We ran HSE on Zn substituting for Ag in RaAgSF (P4/nmm) (1 in 8) (remark: doubtful: it includes the strain energy of another functional's geometry) and found that its substitution energy is 0.81 eV. We ran r²SCAN on a neutral P vacancy in Rb2NaP (P63/mmc) (32-atom cell) and found that its average nearest-neighbor outward relaxation at the defect site is 0.251 angstrom and its maximum atomic displacement in the host lattice is 0.251 angstrom.